Computed values

rev-vdW-DF2 gives the band of the rock of CH3 bonded to C (mixed with the twist of CH2 bonded to C and Zn; the higher in wavenumber of 2 such; one mode per cell) at the reacting site after the step O-SiMe3* + ZnEt2 → O-ZnEt* + SiMe3Et (earlier: SiMe3(NMe2) binds at O-H and loses NMe2 as HNMe2) on α-cristobalite SiO2(101) slab bearing 4.9 single silanols (≡Si-OH) per square nanometer of surface (1.6 nm² cell) (remark: not checked against measurements; the product may have lower forms) a per-cell infrared absorption intensity for light polarized normal to the surface of 0.1 km/mol.
PBEsol predicts that the band of the rock of NH2 bonded to Si (6 modes per cell) at the reacting site before the step N-H* + HfBr4 → N-HfBr3* + HBr on β-Si3N4(0001) functionalized with NH2 at 6.0/nm² and NH at 6.0/nm² (1.5 nm² cell) (remark: not checked against measurements; rough, from few k-points) has an in-plane IR intensity per cell (x + y) of 1100 km/mol.
PBEsol gives the band of the Mo-Cl stretch of Cl bonded to Mo (mixed with the skeletal bend at Mo bonded to Cl, two O and Si; one mode per cell) at the reacting site after the step Si-H* + MoO2Cl2 → Si-MoO2Cl* + HCl on H-passivated Si(100)-2×1 surface made up of H–Si–Si–H dimers (1.2 nm² cell) (remark: not checked against measurements; another conformer than in r2SCAN+rVV10; the product may have lower forms; rough, from few k-points) an in-plane IR intensity per cell (x + y) of 42 km/mol.
PBEsol predicts that the band of the O-H stretch of OH bonded to two Al (the higher in wavenumber of 2 such; 2 modes per cell) at the reacting site before the step O-H* + HfBr4 → O-HfBr3* + HBr on (0001)-oriented α-Al2O3 with a hydroxylated surface (15.3 bridging OH sites/nm²) (1.4 nm² cell) (remark: not checked against measurements) has a per-cell infrared absorption intensity for light polarized normal to the surface of 23 km/mol.
rev-vdW-DF2 gives the band of the antisymmetric C-H stretch of CH3 bonded to Si (6 modes per cell) at the reacting site after the step SiMe3(NMe2) → SiMe3* + NMe2* on Ru(0001) surface with a (2×2) overlayer of O in hcp hollows at 0.25 ML coverage (1.0 nm² cell) (remark: not checked against measurements; the product may have lower forms) a per-cell infrared absorption intensity for light polarized normal to the surface of 16 km/mol.
rev-vdW-DF2 predicts that the band of the symmetric Si-Cl stretch of Cl bonded to Si (mixed with the skeletal bend at Si bonded to two Cl, O and Si; the 3rd highest in wavenumber of 3 such; one mode per cell) at the reacting site before the step O-H* + O-Si(SiCl3)Cl2* → (O)2Si(SiCl3)Cl* + HCl (earlier: Si2Cl6 binds at O-H and loses Cl as HCl; SiCl3 = trichlorosilyl) on amorphous InGaZnO4 surface carrying 6.9 × 10¹⁴ OH/cm² (1.2 nm² cell) (remark: not checked against measurements; one small patch, and a learned potential made the glass) has a per-cell infrared absorption intensity for light polarized normal to the surface of 9.0 km/mol.
PBEsol gives the band of the rock of CH3 bonded to C (mixed with the C-C stretch of CH3 bonded to C; one mode per cell) at the reacting site after the step Ru(EtCp)2 → C14H17Ru* + H* (Ru(EtCp)2 dissociates at a C-H bond of an ethyl's CH3) on Ir(111) with fcc-site O at one-quarter-monolayer coverage in a (2×2) arrangement (1.0 nm² cell) (remark: not checked against measurements; the product may have lower forms) a per-cell infrared absorption intensity for light polarized normal to the surface of 0.0 km/mol.
PBEsol gives the band of the Hf-O stretch of O bonded to Hf and three Zr (mixed with the Zr-O stretch of O bonded to Hf and three Zr; Zr-O stretch of O bonded to Hf and Zr; one mode per cell) at the reacting site before the step O-HfCl3* + H2O → O-HfCl2(OH)* + HCl (earlier: HfCl4 binds at O-H and loses Cl as HCl) on hydroxylated (-111) face of monoclinic-phase ZrO2 with bridge-bonded OH at an areal density of 4.5 nm⁻² (1.3 nm² cell) (remark: not checked against measurements; less sure, as it couples to atoms that were held; rough, from few k-points) an in-plane IR intensity per cell (x + y) of 200 km/mol.